{"compound": "Cs2InScS4", "space_group": "P-3m1", "method": "DFT (PBEsol)", "mean electron effective mass [electron masses]": 0.77}
{"compound": "Zn2Ge", "space_group": "No. 225", "method": "DFT (PBEsol)", "density of states within about 0.2 eV of the Fermi level [states/eV per atom]": 0.210, "mean Fermi velocity [10⁵ m/s]": 10.36, "shear modulus (Hill average) [GPa]": 14.96, "Young's modulus (Hill average) [GPa]": 41.98, "elastic constant C11 [GPa]": 85.08, "elastic constant C12 [GPa]": 65.51}
{"compound": "K2NiF4-type C2S", "experiment": "Ca2SiO4 (larnite): refractive index = 1.715 (at 589 nm, single tabulated value); Ca2SiO4 (β, P21/c): size of the birefringence = 0.016", "method": "AM05", "lowest optical phonon at the zone centre (negative if imaginary) [cm⁻¹]": 191.2, "mean electronic relative permittivity": 3.778, "long-wavelength refractive index (mean over directions)": 1.944, "birefringence (extraordinary less ordinary index)": 0.008}
{"compound": "Cd3HgS4", "space_group": "No. 38", "method": "Stillinger-Weber (force field)", "volume [Å³ per atom]": 25}